Simulation summary

Formula; Space group; System; Functional; Remark; Electron band mass [mₑ]; measured
CdTiCl6; No. 166; -; rev-vdW-DF2; doubtful; 2.87; -
MgZnO2; No. 187; -; DFT-PBEsol; -; 0.24; -
Sn5S7Se3; No. 156; -; PBE+D3(BJ); -; 0.36; -
Mo2Se3Te; No. 164; -; PBE+D3(BJ); -; 0.66; -
Pb2HfZrO6; No. 123; at the lattice parameters of Pb2HfTiO6; DFT-PBE; -; 0.26; -
CdAlS2Cl; No. 10; at the lattice parameters of CdScS2Cl; DFT-r2SCAN; -; 0.22; -
GeSiN2; No. 156; -; revPBE+D3(BJ); -; 0.51; -
8H-ZnS; P63mc; -1.6% biaxial strain in the (0001) plane; DFT-r2SCAN; -; 0.20; unstrained ZnS (phase not stated): electron mass = 0.28 m_e (300 K)
Mg3Zn5Se8; Pm; -; DFT-PBEsol; -; 0.13; -
CaCl2; -; two-dimensional (2D) nanosheet, uniaxial strain of +3% in the sheet plane, transverse to the shortest primitive vector; DFT-PBEsol; doubtful; 0.97; -
K2SnBr6; P21/c; -1% biaxial strain in the (001) plane; vdW-DF-C09; -; 0.60; -
BaPbHf2O6; No. 123; -; DFT-r2SCAN; -; 0.82; -
perovskite BaSnO3; -; -; GLLB-SC; -; 0.21; BaSnO3 (cubic perovskite, Pm-3m): electron mass = 0.19 m_e (film, 1.6e+19 carriers per cm³, n-type, at or below this carrier density)
Sc3AlN4; No. 6; -; DFT-PBEsol; -; 0.51; -
Ge3ZrSn2O9; No. 65; -; DFT-PBEsol; -; 0.60; -
HfSi2C3; No. 186; -; GLLB-SC; -; 0.97; -